Relaxed structures from a DFT study of an In vacancy near the interface of Al2O3 on As-terminated In0.5Ga0.5As(001)

They can include metastable forms and reference structures, such as a clean host or a free molecule. Learned potentials proposed many of the starting structures, and made any amorphous part.

A periodic cell (Al116As112Ga48H8In47O162, charge +2, net moment 1 μB), relaxed in HSE06:
493
Lattice="11.849 11.7451 0 -11.849 11.7451 0 -0.5169 -0.4714 31.2563" pbc="T T T"
As 4.146 4.736 0.205
As -10.918 12.474 0.224
As 0.919 12.479 0.218
As 7.939 13.807 0.239
As 4.168 16.496 0.219
As -3.737 7.723 0.296
As -3.932 13.807 0.254
As -3.729 19.478 0.272
As -1.218 4.841 0.397
H 5.25 5.764 0.401
As -1.196 16.6 0.403
H 5.265 17.535 0.401
As 0.648 6.502 0.481
As 0.669 18.268 0.494
As 3.455 9.356 0.634
As 9.598 9.688 0.641
As -8.394 9.379 0.65
As -2.259 9.677 0.678
In -0.064 2.753 1.525
In -6.064 8.726 1.548
In 5.795 8.73 1.512
In -0.046 14.51 1.548
Ga -9.195 11.501 1.624
Ga 2.66 11.493 1.587
Ga 8.504 11.738 1.72
In -6.157 14.704 1.675
In 5.736 14.71 1.666
Ga -3.336 11.748 1.76
Ga 2.615 5.744 1.876
Ga -2.847 5.922 1.889
In -0.163 8.586 1.9
Ga 2.626 17.486 1.9
Ga -2.843 17.685 1.871
In -0.146 20.38 1.886
As 4.115 13.081 2.995
As -4.457 4.406 3.149
As -7.771 13.091 3.068
As -1.77 13.148 3.104
As 10.073 13.127 3.077
As -4.473 16.147 3.11
As 4.178 7.214 3.163
As -4.618 10.175 3.221
As 7.233 10.172 3.192
As 4.182 18.967 3.191
As 1.401 4.125 3.259
As 1.376 10.157 3.275
As 1.42 15.867 3.28
As 1.389 21.918 3.327
As -1.7 19.043 3.508
As -1.712 7.261 3.557
Ga 2.81 8.691 4.63
In -6.206 11.68 4.645
In 5.638 11.669 4.605
Ga 8.683 14.518 4.577
Ga -3.159 14.582 4.589
Ga 2.756 2.757 4.715
In 5.718 5.739 4.654
Ga 8.634 8.747 4.742
In -0.269 11.635 4.656
In 11.536 11.636 4.664
Ga 2.847 14.479 4.673
In 5.704 17.477 4.689
Ga 2.792 20.407 4.693
In -0.123 5.595 4.776
Ga -3.212 8.756 4.783
In -0.123 17.392 4.753
As 1.396 7.248 6.122
As 4.124 10.172 6.134
As 1.418 13.04 6.116
As -4.541 13.112 6.086
As 7.286 13.102 6.071
As 1.225 1.401 6.245
As -1.774 4.139 6.223
As 4.168 4.204 6.179
As -4.568 7.217 6.173
As -7.767 10.219 6.16
As -1.818 10.206 6.197
As 10.029 10.165 6.187
As -1.812 15.987 6.152
As 4.167 15.964 6.159
As 1.448 18.926 6.166
As -4.569 18.967 6.155
Ga 3.077 6.042 7.329
Ga 8.671 11.669 7.543
Ga -3.171 5.762 7.649
In -6.155 8.724 7.636
In -0.218 8.701 7.641
In 5.766 8.763 7.613
Ga 2.76 11.605 7.629
Ga -3.181 11.674 7.617
In -0.167 14.529 7.586
In 5.75 14.531 7.643
Ga 2.788 17.449 7.612
Ga -3.151 17.513 7.594
In -0.189 20.394 7.598
As -0.203 2.945 7.734
Ga -9.172 11.622 7.67
In -6.042 14.551 7.669
As 10.116 13.166 8.949
As -4.534 4.293 9.099
As -1.772 7.186 9.102
As 4.186 7.234 9.105
As -10.456 10.102 9.109
As 1.406 10.136 9.1
As -4.511 10.168 9.075
As 7.364 10.223 9.089
As -7.694 13.068 9.092
As -1.772 13.088 9.067
As 4.143 13.064 9.1
As -4.474 16.038 9.102
As 1.404 16.008 9.068
As 4.132 18.934 9.064
As -1.798 18.962 9.088
In -0.127 5.534 10.362
In -0.186 -0.104 10.487
Ga -3.111 2.856 10.519
Ga -3.097 14.556 10.546
Ga 2.774 14.557 10.545
In -0.22 17.449 10.538
In 5.764 5.732 10.559
Ga 2.746 8.645 10.566
Ga -3.151 8.699 10.575
Ga 8.705 8.724 10.558
In -6.066 11.586 10.613
In -0.195 11.62 10.555
In 5.748 11.625 10.594
In 5.692 17.492 10.578
Ga 2.775 20.351 10.564
Ga -8.78 14.277 10.89
As 1.363 7.081 11.918
As -1.733 4.229 12.016
As -4.548 7.221 12.007
As -7.662 10.052 11.994
As 4.188 10.061 11.989
As -1.765 10.161 12.039
As 10.085 10.217 12.013
As -4.473 13.138 12.02
As 1.381 13.128 11.995
As 7.386 13.148 11.987
As 1.361 18.906 12.005
As -4.539 18.99 12.012
As 1.337 1.348 12.057
As 4.183 4.296 12.107
As -1.759 15.966 12.055
As 4.126 15.997 12.057
Ga 2.792 11.594 13.312
Ga -3.183 5.711 13.401
In -0.181 8.602 13.444
Ga -9.039 11.553 13.357
Ga -3.182 17.465 13.412
Ga 2.647 5.69 13.52
Ga -3.078 11.717 13.503
Ga 8.758 11.741 13.492
In 5.806 14.587 13.532
Ga 2.673 17.415 13.501
In -0.186 20.422 13.473
In -0.199 2.831 13.641
In -6.09 8.64 13.601
In 5.751 8.656 13.596
In -0.162 14.538 13.609
In -6.001 14.568 13.599
As -10.436 10.234 14.834
As 1.417 10.209 14.774
As -7.697 13.001 14.803
As 4.156 13 14.78
As -1.864 7.14 14.855
As 4.016 7.134 14.928
As -4.445 10.267 14.896
As 7.404 10.278 14.889
As -1.866 18.914 14.853
As 4.012 18.877 14.929
As -4.532 4.412 15.041
As -1.713 13.087 15.144
As 1.387 15.991 15.143
As -4.517 16.177 15.07
As -1.726 1.343 15.156
As 1.386 4.252 15.158
Ga -3.064 8.773 16.304
Ga 8.78 8.785 16.307
Ga -8.999 8.857 16.294
Ga 2.847 8.873 16.274
In -6.215 11.547 16.388
In 5.624 11.557 16.376
Ga -9.059 14.274 16.432
Ga 2.793 14.268 16.414
Ga -3.155 2.941 16.484
In -0.33 5.801 16.496
Ga -3.13 14.685 16.491
In -0.324 17.545 16.472
In 5.511 5.729 16.572
In -11.936 11.522 16.622
In -0.08 11.495 16.58
In 5.513 17.468 16.559
As -5.269 7.971 17.504
As 0.743 7.994 17.49
As 6.576 7.981 17.502
As 0.737 19.734 17.495
H -3.416 12.08 17.739
H 8.428 12.081 17.738
As 2.13 12.294 17.75
As 4.578 15.272 17.742
As 4.681 9.597 17.846
As -9.719 12.314 17.778
As -4.525 13.116 17.771
As 7.316 13.113 17.774
As -7.27 15.274 17.753
As -1.207 9.471 17.903
As -7.161 9.588 17.858
As -1.209 21.219 17.912
As -1.856 4.511 18.249
As -1.848 16.264 18.243
H 1.063 7.703 18.94
H 1.05 19.436 18.946
Al 3.02 3.955 19.447
Al 3.022 15.699 19.437
O -2.239 11.512 19.737
O 9.61 11.513 19.736
O 1.418 4.665 19.754
O -4.966 5.909 19.825
O 1.42 16.412 19.751
O -4.967 17.655 19.822
Al -0.156 3.75 19.868
Al -4.93 7.852 19.906
Al 6.919 7.853 19.904
O 0.003 13.707 19.944
Al -0.151 15.494 19.864
O 0 1.964 19.959
Al -3.213 5.721 19.977
Al -3.213 17.465 19.974
Al -10.277 12.799 20.076
Al 1.574 12.79 20.051
O -4.902 9.626 20.182
O 6.947 9.627 20.181
Al -4.379 13.494 20.205
Al 7.465 13.493 20.207
O -7.316 12.094 20.312
O 4.539 12.092 20.309
O -3.071 7.494 20.395
O -3.071 19.239 20.395
Al -1.444 1.058 20.5
O -2.714 2.342 20.52
Al -3.508 10.678 20.511
Al 8.343 10.677 20.511
Al -1.439 12.802 20.495
O -2.71 14.087 20.517
O 3.83 5.168 20.563
Al -6.208 10.828 20.638
Al 5.646 10.829 20.644
O -9.089 14.238 20.638
O 2.76 14.226 20.596
O 3.83 16.912 20.558
O -5.755 14.536 20.712
O 6.088 14.534 20.714
Al -7.346 13.699 20.777
Al 4.494 13.698 20.77
Al -6.369 5.756 20.875
Al 5.481 5.757 20.876
Al 2.139 5.843 21.047
O -4.713 11.915 20.956
O 7.141 11.914 20.962
Al 2.141 17.585 21.043
O -6.392 7.522 21.086
O 5.457 7.523 21.084
O -10.717 11.623 21.272
O 1.13 11.62 21.257
O 2.64 7.522 21.409
O 2.642 19.265 21.409
O -0.695 3.868 21.591
O -3.102 4.965 21.601
O 0.4 6.387 21.601
O -0.69 15.609 21.589
O -3.099 16.708 21.599
O 0.401 18.131 21.601
Al -2.009 8.252 21.662
Al -2.007 19.996 21.661
O -0.308 8.886 21.843
O -0.305 20.631 21.845
O -2.712 9.882 21.874
O 9.14 9.88 21.873
Al -2.51 3.329 22.014
Al -7.702 8.323 22.013
Al 4.146 8.324 22.011
O -7.104 10.04 22.022
O 4.743 10.04 22.022
Al -2.505 15.072 22.011
O -1.347 0.749 22.277
O -1.343 12.498 22.274
O -5.605 5.131 22.401
Al 1.085 7.854 22.387
Al -11.202 10.4 22.362
Al 0.646 10.403 22.355
O -5.6 16.876 22.4
Al 1.088 19.597 22.386
O 1.997 4.764 22.502
O -7.433 14.399 22.504
O 4.403 14.401 22.498
Al -5.666 15.077 22.461
Al 6.175 15.076 22.461
O 1.998 16.511 22.502
Al 0.198 4.988 22.631
O -4.049 14.299 22.639
O 7.794 14.302 22.641
Al 0.198 16.732 22.631
Al 2.721 3.204 22.753
Al 2.724 14.961 22.786
Al -3.923 5.896 22.92
Al -3.918 17.639 22.919
O -2.58 7.172 22.984
O -9.917 9.399 23.026
O 1.928 9.401 23.026
O -2.577 18.916 22.984
Al -2.115 10.855 23.219
Al 9.735 10.852 23.22
Al -0.43 1.851 23.328
O 1.248 2.426 23.305
Al -0.428 13.597 23.329
O 1.25 14.174 23.315
Al -7.051 10.979 23.586
Al 4.794 10.979 23.586
O -1.743 3.004 23.668
O -7.743 7.727 23.719
O 4.105 7.726 23.716
O -5.951 12.495 23.75
O 5.895 12.496 23.748
O -1.739 14.752 23.668
O -0.439 10.735 23.812
O -0.439 22.478 23.815
O -3.374 11.773 24.016
O 8.472 11.768 24.014
Al -4.372 13.232 24.013
Al 7.478 13.228 24.009
O 1.238 7.297 24.086
O -8.303 12.259 24.121
O 3.544 12.26 24.124
O 1.241 19.044 24.087
O -4.763 7.043 24.241
O -4.761 18.786 24.242
O -0.397 5.171 24.319
O -5.724 14.9 24.311
O 6.114 14.903 24.311
O -0.393 16.916 24.32
O -3.529 4.855 24.382
O -5.716 10.011 24.378
O 6.13 10.011 24.375
Al -7.206 13.685 24.435
Al 4.643 13.683 24.441
O -3.526 16.6 24.382
O -2.803 9.441 24.518
O 9.045 9.438 24.517
O 3.228 3.297 24.614
Al -3.047 7.72 24.621
Al -9.267 8.572 24.555
Al 2.579 8.57 24.553
O 3.23 15.045 24.624
Al -3.044 19.461 24.622
Al -6.459 7.186 24.788
Al 5.39 7.183 24.784
Al -1.886 4.291 24.892
O -8.082 9.969 24.852
O 3.764 9.968 24.85
Al -1.882 16.036 24.895
O -0.025 1.401 25.004
Al 7.711 10.449 24.957
Al -4.135 10.454 24.961
O -0.029 13.143 25.006
Al -5.171 4.642 25.095
Al -5.168 16.387 25.097
Al 1.532 2.387 25.206
Al 1.524 14.127 25.217
O 5.108 5.477 25.259
Al 0.822 6.087 25.322
O 5.108 17.226 25.265
Al 0.822 17.838 25.322
Al -11.973 11.462 25.392
Al -0.129 11.458 25.392
Al -8.823 11.447 25.671
Al 3.023 11.445 25.672
Al 3.599 4.612 25.804
O -3.947 13.413 25.807
O 7.903 13.415 25.801
Al 3.601 16.36 25.814
O 2.479 5.901 25.943
O -10.491 10.742 25.938
O 1.355 10.742 25.937
O 2.476 17.643 25.947
O -2.275 6.988 25.957
Al -6.528 9.845 25.994
Al 5.319 9.843 25.991
O -2.268 18.729 25.956
O 0.994 3.68 26.237
O 0.99 15.419 26.247
O -6.52 8.088 26.322
O 5.327 8.086 26.317
O 2.224 8.436 26.309
O -9.386 13.045 26.279
O 2.463 13.043 26.284
O -6.904 13.719 26.259
O 4.945 13.717 26.262
O 2.228 20.18 26.312
O -1.984 3.454 26.441
O -1.984 15.197 26.444
O -1.52 11.788 26.486
O 10.331 11.79 26.481
Al -2.319 1.667 26.594
O -4.735 10.248 26.598
O 7.111 10.246 26.593
Al -2.321 13.41 26.6
Al 6.561 14.086 26.748
O -5.031 15.848 26.746
O 6.818 15.849 26.744
Al -5.289 14.085 26.752
O 0.304 6.696 26.918
O -7.431 11.106 26.879
O 4.417 11.105 26.877
O 0.306 18.447 26.917
Al -1.254 7.547 27.239
Al -1.252 19.293 27.241
O -0.702 9.246 27.269
Al 1.137 9.552 27.337
O -0.698 20.991 27.269
Al 1.141 21.297 27.338
O 3.516 3.853 27.447
Al 2.159 6.988 27.464
Al -8.344 13.779 27.526
Al 3.504 13.779 27.532
O 3.517 15.597 27.454
Al 2.157 18.733 27.469
Al 1.111 3.649 27.973
Al 5.213 7.614 28.049
Al -1.218 10.822 27.989
Al 10.633 10.822 27.983
Al 1.111 15.394 27.982
Al -6.638 7.616 28.055
O 3.837 6.526 28.25
Al -2.155 3.708 28.29
Al -5.092 4.842 28.345
Al -4.158 10.021 28.262
Al 7.693 10.017 28.255
Al -2.154 15.453 28.292
Al -5.092 16.585 28.346
O 3.837 18.271 28.252
O -2.47 1.933 28.363
O -5.26 6.575 28.441
O 6.591 6.575 28.434
O -3.463 8.467 28.414
O 8.395 8.464 28.394
O -11.379 11.121 28.38
O 0.471 11.117 28.379
O -2.473 13.679 28.369
O -4.947 13.775 28.42
O 6.904 13.772 28.414
O 1.858 2.126 28.615
Al -7.094 11.219 28.64
Al 4.758 11.217 28.637
O 1.86 13.869 28.619
O -0.494 4.103 28.674
O 1.692 5.277 28.706
O 1.787 8.445 28.651
O -2.796 11.116 28.719
O 9.054 11.114 28.711
O -0.494 15.846 28.681
O 1.691 17.02 28.714
O 1.789 20.193 28.655
O -3.384 4.909 28.756
O -1.511 6.756 28.828
O -7.137 9.154 28.794
O 4.714 9.154 28.785
O -3.384 16.653 28.757
O -1.508 18.499 28.829
O -7.395 13.081 28.893
O 4.458 13.078 28.896
Al 3.616 4.888 28.963
O -5.298 11.181 29.008
O 6.554 11.177 29.005
Al 3.616 16.634 28.971
Al -3.413 6.853 29.098
Al -3.409 18.597 29.089
O -8.863 11.04 29.19
O 2.987 11.037 29.188
Al -3.852 12.552 29.194
Al 8.001 12.551 29.184
O -6.426 15.839 29.218
O 5.428 15.836 29.217
Al -0.077 5.737 29.311
Al -10.289 12.2 29.339
Al 1.559 12.198 29.341
Al -0.081 17.477 29.331
Al -8.783 9.28 29.584
Al 3.068 9.275 29.575
Al -6.18 14.095 29.683
Al 5.675 14.093 29.679
H -2.358 9.417 30.505
H -2.368 21.177 30.465

A periodic cell (Al116As112Ga48H8In47O162, charge +1), relaxed in HSE06:
493
Lattice="11.849 11.7451 0 -11.849 11.7451 0 -0.5169 -0.4714 31.2563" pbc="T T T"
As 4.127 4.726 0.211
As -10.925 12.48 0.228
As 0.908 12.467 0.222
As 7.922 13.795 0.243
As 4.151 16.486 0.217
As -3.747 7.722 0.296
As -3.955 13.813 0.263
As -3.755 19.457 0.278
As -1.23 4.827 0.401
H 5.229 5.756 0.411
As -1.236 16.579 0.415
H 5.251 17.52 0.407
As 0.634 6.491 0.497
As 0.636 18.243 0.508
As 3.431 9.327 0.635
As 9.57 9.667 0.646
As -8.406 9.387 0.655
As -2.269 9.675 0.685
In -0.07 2.751 1.548
In 5.76 8.695 1.542
In -6.079 8.725 1.551
Ga -9.211 11.509 1.642
Ga 2.631 11.457 1.605
In -0.065 14.497 1.552
Ga 8.48 11.716 1.725
In -6.18 14.707 1.714
In 5.712 14.692 1.673
Ga -3.351 11.748 1.766
Ga 2.594 5.72 1.9
Ga -2.863 5.912 1.887
In -0.181 8.576 1.921
Ga 2.609 17.473 1.906
Ga -2.892 17.657 1.899
In -0.176 20.361 1.895
As 4.094 13.06 2.997
As -4.475 4.391 3.141
As -7.81 13.108 3.105
As 10.054 13.106 3.07
As -1.795 13.156 3.109
As 4.145 7.187 3.194
As -4.639 10.177 3.222
As 7.207 10.15 3.197
As -4.556 16.169 3.186
As 4.171 18.957 3.189
As 1.379 4.115 3.294
As 1.365 10.126 3.308
As 1.406 15.852 3.285
As 1.369 21.899 3.324
As -1.728 19.022 3.515
As -1.737 7.247 3.561
In -0.279 11.643 4.647
In 5.612 11.648 4.614
In -6.224 11.688 4.649
Ga 8.667 14.501 4.57
Ga -3.197 14.587 4.595
Ga 2.775 8.636 4.696
In 11.498 11.597 4.658
Ga 2.837 14.465 4.679
In 5.703 17.473 4.691
Ga 2.781 20.397 4.694
Ga 2.749 2.793 4.8
In -0.117 5.632 4.815
In 5.558 5.696 4.794
Ga 8.589 8.705 4.751
Ga -3.225 8.76 4.78
In -0.142 17.376 4.759
As 4.104 10.158 6.146
As 1.41 13.03 6.125
As -4.582 13.136 6.099
As 7.274 13.079 6.064
As 1.188 1.353 6.236
As -1.776 4.108 6.195
As -4.559 7.206 6.174
As 1.406 7.211 6.21
As 7.232 7.191 6.172
As 9.997 10.124 6.181
As -7.776 10.209 6.16
As -1.851 10.24 6.181
As -1.834 15.98 6.16
As 4.166 15.955 6.156
As 1.439 18.911 6.163
As 3.937 4.29 6.38
Ga 8.634 11.618 7.54
Ga -3.138 5.752 7.647
In -6.15 8.716 7.631
In -0.24 8.723 7.583
In 5.696 8.706 7.635
Ga 2.745 11.586 7.647
Ga -3.206 11.697 7.614
In -0.178 14.525 7.584
In 5.756 14.524 7.639
In -6.133 14.593 7.63
Ga 2.787 17.438 7.609
Ga -3.187 17.494 7.609
In -0.206 20.37 7.595
As -0.234 2.859 7.692
Ga -9.186 11.6 7.682
Ga 2.444 5.774 7.948
As 10.094 13.105 8.921
As -4.509 4.279 9.085
As -1.705 7.159 9.086
As 4.113 7.216 9.106
As -4.485 10.143 9.068
As 1.406 10.11 9.11
As 7.327 10.183 9.082
As -7.679 13.028 9.091
As -1.781 13.09 9.071
As 4.147 13.062 9.097
As -4.525 16.03 9.104
As 1.401 16.002 9.066
As -1.815 18.945 9.089
As 4.141 18.92 9.058
As 1.387 21.813 9.109
In 0.308 5.614 9.998
In -0.182 -0.12 10.475
Ga -3.022 2.89 10.497
In 5.724 5.771 10.546
Ga -3.097 8.67 10.549
In -0.178 11.619 10.537
Ga -3.119 14.564 10.532
Ga 2.784 14.557 10.54
In -0.224 17.443 10.534
Ga 2.812 8.661 10.61
Ga 8.695 8.718 10.557
In -6.043 11.557 10.605
In 5.786 11.657 10.589
In 5.72 17.482 10.56
Ga 2.783 20.332 10.56
Ga -8.747 14.247 10.887
As -1.496 4.329 11.787
As 1.383 7.115 11.928
As -4.503 7.206 11.981
As -7.643 10.029 11.987
As 4.224 10.118 12.008
As -1.748 10.163 12.027
As 10.088 10.21 12.007
As -10.496 13.076 12.041
As -4.471 13.132 12.016
As 1.386 13.135 11.991
As 7.446 13.186 11.965
As -1.768 15.963 12.05
As 4.145 15.997 12.046
As 1.365 18.893 12.003
As -4.542 18.986 12.013
As 4.185 4.29 12.105
Ga -3.039 5.695 13.277
Ga -9.018 11.541 13.341
Ga 2.811 11.624 13.319
In -0.158 8.617 13.438
Ga -3.182 17.468 13.408
Ga 2.653 5.702 13.509
Ga -3.066 11.713 13.485
Ga 8.778 11.755 13.479
In 5.843 14.596 13.513
Ga 2.688 17.409 13.492
In -0.18 20.418 13.465
In -0.19 2.875 13.56
In -6.054 8.617 13.579
In 5.765 8.672 13.59
In -0.159 14.543 13.599
In -5.997 14.567 13.589
As -1.834 7.136 14.832
As -10.413 10.224 14.821
As 1.439 10.224 14.773
As -7.687 12.995 14.797
As 4.181 13.028 14.78
As 4.032 7.142 14.924
As -4.429 10.261 14.881
As 7.425 10.292 14.883
As -1.86 18.915 14.851
As 4.039 18.867 14.914
As -4.448 4.432 14.962
As -1.688 1.373 15.111
As 1.396 4.246 15.139
As -1.704 13.085 15.136
As 1.394 15.995 15.138
As -4.512 16.174 15.068
Ga -8.976 8.845 16.28
Ga -3.045 8.763 16.28
Ga 8.799 8.798 16.3
Ga 2.864 8.88 16.27
Ga -3.129 2.951 16.443
In -6.202 11.537 16.373
In 5.644 11.568 16.366
Ga -9.052 14.277 16.42
Ga 2.813 14.287 16.41
In -6.274 5.716 16.514
In -0.308 5.798 16.481
Ga -3.123 14.681 16.48
In -0.315 17.55 16.468
In 5.522 5.738 16.567
In -11.912 11.538 16.588
In -0.063 11.499 16.573
As -5.242 7.967 17.496
As 0.76 7.994 17.482
As 6.593 7.99 17.5
As 0.752 19.741 17.486
H -3.407 12.079 17.739
H 8.453 12.103 17.724
As 2.142 12.314 17.749
As -7.266 15.279 17.749
As 4.601 15.289 17.736
As -7.141 9.578 17.85
As 4.702 9.611 17.846
As -9.707 12.319 17.775
As -4.518 13.112 17.764
As 7.339 13.134 17.751
As -1.195 9.466 17.884
As -1.187 21.239 17.895
As -1.846 4.521 18.242
As -1.841 16.267 18.242
H 1.076 7.707 18.935
H 1.062 19.446 18.939
Al 3.023 3.955 19.442
Al 3.033 15.709 19.429
O -2.229 11.511 19.738
O 9.611 11.514 19.735
O 1.428 16.416 19.749
O 1.422 4.665 19.755
O -4.958 5.91 19.826
O -4.96 17.655 19.823
Al -0.155 3.754 19.864
Al -4.921 7.851 19.901
Al 6.925 7.852 19.901
O 0.008 13.711 19.948
Al -0.144 15.498 19.862
O 0 1.966 19.957
Al -3.203 5.722 19.975
Al -3.205 17.466 19.974
Al -10.277 12.8 20.07
Al 1.581 12.797 20.05
O -4.896 9.624 20.181
O 6.951 9.623 20.188
Al -4.376 13.492 20.196
Al 7.467 13.498 20.185
O -7.31 12.094 20.313
O 4.53 12.094 20.316
O -3.063 7.496 20.396
O -3.064 19.24 20.395
Al -1.444 1.06 20.498
O -2.714 2.344 20.52
Al -3.502 10.678 20.508
Al 8.341 10.68 20.509
Al -1.434 12.805 20.495
O -2.708 14.087 20.518
O 3.834 5.168 20.562
Al -6.202 10.827 20.636
Al 5.639 10.826 20.627
O -9.088 14.239 20.639
O 2.767 14.237 20.598
O 3.836 16.917 20.56
O -5.749 14.535 20.712
O 6.094 14.534 20.713
Al -7.343 13.701 20.772
Al 4.499 13.702 20.771
Al -6.362 5.758 20.874
Al 5.486 5.756 20.873
O 7.135 11.919 20.938
Al 2.143 5.842 21.045
O -4.707 11.915 20.951
Al 2.146 17.588 21.043
O -6.385 7.523 21.084
O 5.46 7.522 21.082
O -10.717 11.626 21.271
O 1.133 11.626 21.257
O 2.644 7.523 21.406
O 2.646 19.268 21.408
O -0.692 3.868 21.59
O -3.096 4.967 21.602
O 0.403 6.388 21.599
O -0.686 15.612 21.588
O -3.095 16.71 21.601
O 0.405 18.134 21.599
Al -2.006 8.255 21.663
Al -2.007 19.999 21.662
O -0.305 8.889 21.84
O -0.305 20.633 21.844
O -2.709 9.884 21.875
O 9.14 9.885 21.873
Al -2.507 3.33 22.014
Al -7.696 8.323 22.011
Al 4.151 8.323 22.009
O -7.099 10.04 22.021
O 4.745 10.04 22.017
Al -2.502 15.073 22.012
O -1.346 0.751 22.276
O -1.341 12.499 22.275
O -5.6 5.131 22.401
Al 1.088 7.857 22.381
Al -11.202 10.404 22.361
Al 0.647 10.407 22.353
O -5.598 16.876 22.399
Al 1.091 19.601 22.383
O 1.999 4.765 22.501
O -7.43 14.401 22.502
O 4.407 14.405 22.5
Al -5.663 15.076 22.46
Al 6.181 15.076 22.461
O 2.002 16.515 22.503
Al 0.2 4.989 22.629
O -4.045 14.302 22.644
O 7.8 14.306 22.648
Al 0.201 16.735 22.63
Al 2.723 3.204 22.748
Al 2.726 14.964 22.78
Al -3.919 5.896 22.921
Al -3.918 17.639 22.921
O -2.58 7.176 22.986
O -9.917 9.404 23.026
O 1.93 9.404 23.022
O -2.578 18.918 22.985
Al -2.115 10.859 23.22
Al 9.735 10.858 23.219
Al -0.427 1.852 23.326
O 1.25 2.428 23.303
Al -0.424 13.599 23.328
O 1.251 14.179 23.312
Al -7.049 10.98 23.586
Al 4.796 10.981 23.581
O -1.738 3.006 23.669
O -7.741 7.728 23.718
O 4.107 7.727 23.714
O 5.896 12.499 23.746
O -1.735 14.754 23.669
O -0.44 10.734 23.812
O -5.95 12.496 23.75
O -0.44 22.48 23.815
O -3.373 11.776 24.02
O 8.473 11.772 24.015
Al -4.372 13.235 24.017
Al 7.477 13.232 24.013
O 1.241 7.301 24.08
O -8.303 12.26 24.121
O 3.545 12.262 24.123
O 1.242 19.049 24.084
O -4.763 7.043 24.243
O -4.762 18.788 24.241
O -0.396 5.174 24.317
O -5.724 14.9 24.311
O 6.116 14.904 24.312
O -0.393 16.919 24.32
O -3.527 4.857 24.384
O -5.715 10.013 24.381
O 6.13 10.015 24.374
Al -7.206 13.687 24.436
Al 4.644 13.686 24.441
O -3.526 16.602 24.386
O -2.804 9.444 24.519
O 9.045 9.441 24.517
O 3.228 3.297 24.613
Al -3.049 7.722 24.623
Al -9.267 8.575 24.555
Al 2.58 8.573 24.551
O 3.229 15.046 24.624
Al -3.046 19.464 24.622
Al -6.46 7.186 24.79
Al 5.389 7.182 24.784
O 3.765 9.97 24.847
Al -1.883 4.291 24.895
O -8.081 9.97 24.852
Al -1.881 16.036 24.898
O -0.02 1.399 25
Al -4.135 10.457 24.964
Al 7.711 10.451 24.957
O -0.023 13.141 25.001
Al -5.17 4.643 25.098
Al -5.168 16.384 25.1
Al 1.533 2.387 25.205
Al 1.526 14.128 25.216
O 5.108 5.477 25.26
Al 0.822 6.095 25.316
O 5.107 17.227 25.266
Al 0.82 17.846 25.32
Al -11.974 11.463 25.394
Al -0.13 11.459 25.393
Al -8.823 11.448 25.672
Al 3.023 11.446 25.671
Al 3.597 4.612 25.806
O -3.952 13.412 25.813
O 7.9 13.415 25.805
Al 3.599 16.36 25.816
O 2.475 5.9 25.939
O -10.491 10.742 25.938
O 1.355 10.741 25.935
O 2.472 17.643 25.946
O -2.278 6.991 25.96
Al -6.527 9.846 25.996
Al 5.318 9.844 25.99
O -2.271 18.733 25.958
O 0.991 3.677 26.238
O -6.522 8.089 26.323
O 5.325 8.087 26.316
O 2.225 8.436 26.307
O -9.386 13.045 26.279
O 2.463 13.043 26.283
O -6.907 13.721 26.259
O 4.943 13.719 26.262
O 0.986 15.414 26.251
O 2.227 20.181 26.312
O -1.986 3.453 26.445
O -1.986 15.196 26.447
O -1.519 11.793 26.488
O 10.331 11.793 26.483
Al -2.323 1.668 26.6
O -4.735 10.249 26.6
O 7.111 10.244 26.593
Al -2.327 13.411 26.608
O -5.035 15.846 26.749
O 6.816 15.849 26.747
Al -5.294 14.084 26.761
Al 6.557 14.087 26.753
O 0.301 6.705 26.907
O -7.431 11.107 26.88
O 4.415 11.103 26.877
O 0.302 18.453 26.911
Al -1.256 7.547 27.242
Al -1.257 19.293 27.246
O -0.705 9.248 27.27
Al 1.136 9.552 27.336
O -0.701 20.993 27.271
Al 1.139 21.298 27.34
O 3.51 3.855 27.449
Al 2.151 6.986 27.465
Al -8.349 13.781 27.53
Al 3.5 13.778 27.535
O 3.512 15.598 27.455
Al 2.15 18.732 27.471
Al 1.107 3.653 27.973
Al 5.206 7.613 28.049
Al -1.219 10.824 27.993
Al 10.631 10.825 27.987
Al 1.105 15.393 27.985
Al -6.644 7.616 28.057
O 3.831 6.525 28.249
Al -2.159 3.708 28.298
Al -5.096 4.843 28.348
Al -4.159 10.021 28.265
Al 7.691 10.014 28.256
Al -2.16 15.453 28.301
Al -5.099 16.585 28.35
O 3.831 18.269 28.252
O -2.475 1.933 28.368
O -5.265 6.577 28.44
O 6.585 6.574 28.43
O -3.463 8.467 28.414
O 8.393 8.461 28.397
O -11.38 11.123 28.38
O 0.472 11.119 28.377
O -2.48 13.68 28.375
O -4.954 13.776 28.429
O 6.9 13.771 28.418
O 1.853 2.128 28.615
O 1.784 8.445 28.648
Al -7.098 11.221 28.642
Al 4.753 11.213 28.639
O 1.857 13.868 28.622
O -0.497 4.101 28.678
O 1.683 5.283 28.704
O -2.799 11.119 28.722
O 9.05 11.113 28.711
O -0.499 15.842 28.688
O 1.682 17.024 28.714
O 1.786 20.194 28.656
O -3.388 4.911 28.757
O -1.511 6.754 28.83
O -7.143 9.154 28.795
O 4.709 9.152 28.786
O -3.39 16.654 28.757
O -1.51 18.495 28.832
O -7.399 13.082 28.894
O 4.454 13.076 28.895
Al 3.61 4.889 28.97
O -5.302 11.179 29.011
O 6.549 11.173 29.003
Al 3.612 16.633 28.975
Al -3.415 6.855 29.105
Al -3.415 18.594 29.097
O -8.867 11.041 29.189
O 2.986 11.034 29.196
Al 7.994 12.548 29.191
Al -3.86 12.554 29.207
O -6.433 15.841 29.221
O 5.424 15.835 29.218
Al -0.085 5.73 29.333
Al -10.293 12.203 29.345
Al -0.088 17.471 29.345
Al 1.557 12.195 29.35
Al -8.788 9.282 29.59
Al 3.064 9.271 29.582
Al -6.189 14.097 29.696
Al 5.669 14.092 29.685
H -2.361 9.416 30.514
H -2.39 21.155 30.47
